Computed values

compound & symmetry & case & theory & remark & result \\
\hline
Ta2VMn3 & P6_3/mmc & - & DFT-PBEsol & - & volume 13 A^3/atom \\
ZrIr2Si & Cmcm & - & PET-OMat-S (machine-learned potential) & - & heat of formation -0.9 eV atom⁻¹ \\
FrRb2TaTe4 & I-42m & - & DSH & - & calculated electronic band gap 2.8 eV \\
LuHf2NbO8 & I-4m2 & - & BLYP & - & calculated electronic band gap 2.5 eV \\
AgGaGeSe4 & I-4 & - & DFT-r2SCAN & - & compression modulus 36 GPa \\
Hf5ZrZn2O2 & Amm2 & at 16 GPa & optB86b-vdW & - & electronic DOS in a window of about ±0.2 eV centered on the Fermi energy 0.636 states/eV per atom \\
V11Mn & Immm & - & DFT-HSE06 & doubtful: it relaxed to a cell whose proportions differ from the given one's by over 8% & volume 13 A^3/atom \\
FeGaI6 & Cm & - & PBEsol+SOC & - & maximum atom-resolved spin moment 3.492 μB; maximum magnitude of the site-projected orbital moment 0.157 μB \\
InCdGaF6 & P312 & - & PET-MAD-S 1.6 (machine-learned potential) & - & min. optical phonon freq. at Γ (imag. as negative) 50.34 1/cm \\
ScGeSbTe4 & R3m & - & DFT (LDA) & - & electronic DOS in a window of about ±0.2 eV centered on the Fermi energy 0.121 states/eV per atom \\
ScAl3BN5 & R3m & - & PET-OMAD-S (machine-learned potential) & - & heat of formation -1.2 eV atom⁻¹ \\
Fr3RbBrCl3 & Amm2 & constrained to the Fr3KBrCl3 lattice & DFT-HSE06 & - & average nearest-neighbour interatomic distance 3.468 Å; Rb-site bond length averaged over the 6 nearest neighbours 3.443 Å \\